When the cyclic adsorbate cyclo[C(CH3)CH2CH2CH2CH2CH2] on a Mo(110) slab is calculated with rev-vdW-DF2, the d_min(C–Mo), adsorbate C to surface Mo is 2.35 Å, the d_min(H–Mo), adsorbate H to surface Mo is 1.98 Å, the longest C–H bond in the adsorbed species is 1.19 Å and the r_max(C–C), adsorbate-internal bonds is 1.54 Å.
We ran DFT (r2SCAN) on an In atom (bonded to 6 O; 3.76 Å from the defect) at interstitial H (charge -1; as H on metal; nearest metals In at 1.8 Å, In at 1.9 Å, Zn at 2.8 Å, Zn at 3.0 Å and Zn at 3.3 Å) in a-InGaZnO4 (low density, 5.24 g/cc) (remark: such values missed their lab check, which had only other elements; a learned potential made the glass; usually not the lowest form at this charge; includes a lasting rearrangement of the glass; the sign means little, as η is near 1) and found that its QCC C_Q for In-115 is -121 MHz and its quadrupolar asymmetry parameter η_Q is 0.96.
We ran HSE06 ΔSCF on r²SCAN+rVV10 geometries on a Cl atom (bonded to Mo, and to Zn of the surface; Cl-Mo 2.69 Å, Cl-surface Zn 2.34 Å) of intact adsorbed MoO2Cl2 on hydroxylated (0001) surface of wurtzite ZnO with 5.6 bridging OH groups per nm² (at a coverage of 0.92/nm²) (remark: not checked against measurements; the slab has an unscreened polarization field; partly dissociated, with a bond stretched by over 18%; a bond of the surface opens) and found that its Cl 2p3/2 binding energy shift relative to Cl bonded to Mo in gas-phase MoO2Cl2 is -4.65 eV.
We ran transition-state theory on r²SCAN+rVV10 on the reaction Mo(cht)(CO)3 → Mo(cht)(CO)2* + CO (Mo(cht)(CO)3 = tricarbonyl(cycloheptatriene)molybdenum) at a full inhibitor layer of (dimethylamino)trimethylsilane (bound by SiMe3(NMe2) + H* → SiC3H9* + C2H7N; 2.8 per nm²), less one molecule per cell, on amorphous SiO2 with 4.1 OH per nm² (1.45 nm² cell, gas at 10 Pa) (remark: not checked against measurements; from a constrained structure, not a true saddle; one patch of a glass that a learned potential made; the slab has a lower form; with estimated vibrations) and found that its log₁₀ of the net reaction rate per surface site (s⁻¹) at 150 °C, side reactions ignored is -17.1, its log₁₀ of the net reaction rate per surface site (s⁻¹) at 250 °C, side reactions ignored is -14.1 and its log₁₀ of the net reaction rate per surface site (s⁻¹) at 350 °C, side reactions ignored is -12.0.
When Ge–H bond oxidation by peracetic acid (PAA) in water for the Ge(SiH3)2F-H cluster model of SiGe (multistep oxidation in 1 M etchant with 3 extra explicit solvent waters) is calculated with ωB97M-V/SMD//B3LYP-D4 (remark: this method missed its lab check), the free energy of the pre-reaction complex with respect to the isolated reactants at 25 °C is 18.5 kJ mol⁻¹, the ΔG of the adduct intermediate with respect to the separate reactants at 25 °C is 18.6 kJ mol⁻¹ and the ΔG(separated reactants → product complex) at 25 °C is -370.4 kJ mol⁻¹.
We ran r²SCAN+rVV10 on pyridine adsorbed on bare cubic TaN(100), distorted (coverage 0.65 per nm², intact) (remark: the thin slab distorts; the surface is metastable, as it has a lower form) and found that its d_min(C_ads-Ta_surf) is 2.32 Å, its d_min(N_ads-Ta_surf) is 2.14 Å, its largest C-C bond length change, adsorbed minus free molecule is 0.105 Å, its largest Δd(C-N) on adsorption is 0.076 Å and its largest Δd(C-H) on adsorption is 0.011 Å.
When a freestanding HfO2 membrane with (100) faces and 6 cation layers, derived from the antipolar orthorhombic Pbca polymorph (orientation referred to a 10.0 Å × 5.2 Å × 5.0 Å cell, in-plane strain ε_xx = ε_yy = +1.5%, uncovered faces) is calculated with HSE06 on r²SCAN+rVV10 geometries (remark: not checked against measurements; it may have no barrier to the lower form; only metastable; the k-mesh can miss a band edge), the ionization energy averaged over both surfaces is 8.16 eV, the electron affinity χ (two-surface average) is 2.88 eV and the theoretical band gap E_g (counting any surface states) is 5.28 eV.
When N_O in amorphous In-Ga-Zn-O (In:Ga:Zn = 2:1:1) (parent site O, CN = 4: Zn (1.97 Å), In (2.16, 2.18, 2.26 Å)) is calculated with hybrid DFT (HSE06) (remark: a learned potential made the glass; not checked against measurements, and a related check on crystals missed; the RPA puts such levels lower in energy; one site in one model), the charge-state transition level (-1/+1) under the CBM is 0.95 eV.
We ran detailed balance with unit sticking on r²SCAN+rVV10//rev-vdW-DF2 on H2O on the Si-terminated IrSi(011) surface (axes b < a < c) (remark: the same calculation in rev-vdW-DF2 missed its lab check on binding energies) and found that its log10 of the rate constant for desorption in s⁻¹ at 200 °C is 6.5, its log10 of the rate constant for desorption in s⁻¹ at 300 °C is 8.0 and its log10 of the rate constant for desorption in s⁻¹ at 400 °C is 9.0.
We ran r²SCAN+rVV10//rev-vdW-DF2 on the CCHCHO adsorbate on Ru(0001) (remark: the same calculation in rev-vdW-DF2 missed its lab check) and found that its ΔE_form with CH4, H2O and H2 gases as the energy reference is 2.95 eV.
We ran DD-r²SCAN on the Re_Si defect in β-silicon nitride (total magnetic moment 1 μB for q = +2 and 2 μB for q = +1) and found that its total mass-weighted distortion ΔQ (+2/+1) is 1.92 amu^½ Å and its max. atomic displacement, +2/+1 is 0.12 Å.
We ran rev-vdW-DF2//r²SCAN+rVV10 on the reaction HfH2* + 2 F* → Hf vacancy + HfH2F2(g) at a top Hf atom (originally bonded to 6 F) on HfF4(100) slab (1.52 nm² supercell) (remark: not checked against measurements) and found that its energy change on desorption of the etch product is 2.82 eV.
When the coincidence interface of Cu(111) with β-Si3N4(0001) (9:1 lattice match, 0° rotation, strains of -0.3% and -0.3% in Si3N4) is calculated with RPBE (remark: the same calculation in r2SCAN missed its lab check; an idealized interface), the work of adhesion, W_ad is 1.39 J m⁻² and the work of separation for a clean split at the interface, with no atoms transferred between the faces is 1.83 J m⁻².
We ran harmonic transition-state theory on r²SCAN+rVV10//rev-vdW-DF2 on the elementary step Mo(NH2)I* → Mo(NH2)* + I* on β-Mo2N(001) (Mo/N termination) (remark: the same calculation in rev-vdW-DF2 missed its lab check on barriers) and found that its log10 of the reverse rate constant in s⁻¹ at 300 °C, per site at unit coverages is 10.6.
When Ir(CH2CHCH2)(CO)* dissociation into Ir(CH2CHCH2)* and CO* on Ir(111) is calculated with rev-vdW-DF2, the Ir-C separation at the saddle point for the dissociating bond is 2.68 Å, the magnitude of the TS imaginary frequency with the slab atoms held fixed is 64 cm^-1, the net adsorbate charge at the transition state from Bader analysis is 0.05 e and the zero-point energy contribution to the forward activation barrier is -0.01 eV.
We ran DFT (r2SCAN) on the F_O defect in cubic indium(III) oxide (most stable configuration of each charge state) (remark: not checked against measurements) and found that its lowest principal value of the defect elastic dipole, q = +1, Fermi energy at the valence-band maximum (expansion positive) is 1.3 eV, its intermediate principal value of the elastic dipole tensor (positive = expansive) for charge state +1, Fermi level at the VBM is 2.3 eV and its largest principal value of the elastic dipole tensor in charge state +1 with the Fermi level at the VBM (positive for lattice expansion) is 3.2 eV.
We ran ωB97M-V//ωB97X-D3(BJ) on the gas-phase DEA reaction YCl3(C2H4) + e⁻ → YCl2(C2H4) + Cl⁻ (remark: not checked against measurements) and found that its 0 K thermochemical threshold energy is 1.26 eV.
When RuB (ruthenium monoboride) (No. 187) is calculated with optB88-vdW//rev-vdW-DF2 (remark: not checked against measurements), the enthalpy of formation is -0.29 eV per atom.
When gaseous YCl(NCO) (name: chloro(isocyanato)yttrium) is calculated with ωB97M-V//ωB97X-D3(BJ) (remark: not checked against measurements), the adiabatic EA is 1.61 eV.
When a C dangling bond (backed by three Si, a C adatom on the hollow site) near the interface of SiO2 on the polar faces of 4H-SiC (model 3) (a-SiO2, 0.4 Å from interface 1 with the Si-terminated (0001) face of 4H-SiC) is calculated with hybrid DFT (HSE06) (remark: one site in one model; this method missed its lab check), the optical charge-transition level from charge 0 to -1, relative to the 4H-SiC VBM is 2.68 eV, the Franck-Condon relaxation energy in charge state -1 after the vertical transition from 0 is 0.54 eV, the optical charge-transition level from charge -1 to 0, relative to the 4H-SiC VBM is 1.55 eV, the Franck-Condon relaxation energy in charge state 0 after the vertical transition from -1 is 0.58 eV and the mass-weighted distortion ΔQ (0/-1) is 1.1 amu^½ Å.
When the AbC/AcB structure of antiparallel (AP) bilayer PtSe2 (at 2 GPa vertical pressure, sites listed from the bottom up, capitals for anions) is calculated with optB86b-vdW (remark: not checked against measurements), the theoretical band gap E_g is 0.40 eV.
When the aqueous cleavage of the Si-H bond of Si(SiH3)(NH2)(OH)-H (a cluster model of silicon with nitrogen) by HF (3 added explicit waters, c(etchant) = 1 mol/L, along the associative path) is calculated with ωB97M-V/C-PCM//B3LYP-D4 (remark: this method missed its lab check; probably overstates the barrier, as another protonated group would leave first), the maximum Gibbs energy rise from the reactants or any on- or off-path minimum to a later transition state at 25 °C is 105.7 kJ mol⁻¹ and the log10 of the pseudo-first-order Eyring rate constant per bond in s⁻¹ at 25 °C and 1 mol/L etchant is -5.7.
We ran DFT (LDA) on perovskite SrTiO3 with 1 Hf for Ti in 4 formula units ((110) film at +2% biaxial strain, space group P1, pseudocubic axes a ≤ b, single domain at 0 K and fixed strain) (remark: the same calculation in r2SCAN+rVV10 missed its lab check; for one orientation of the dopants; the cell is polar, so this may be a frozen ferroelectric's response; omits the quantum motion that keeps real SrTiO3 non-polar) and found that its average static dielectric constant is 95.8, its out-of-plane ε(0) is 116, its static ε_r (E ∥ a) is 142, its static κ along the b axis is 94.0 and its static relative permittivity along the c axis is 51.2.
We ran rev-vdW-DF2//r²SCAN+rVV10 on the etch step (*Si)2(*SiF)Si• + ClF3(g) → (*Si)2(*SiF)SiF + ClF2(g) (the dangling bond taking F from ClF3) on Si(100) 2×1 with both atoms of every dimer bearing one F (1.18 nm² supercell) (remark: not checked against measurements; a structure isn't fully relaxed; its electronic state is in doubt; other bonds change too) and found that its product desorption energy is 1.93 eV.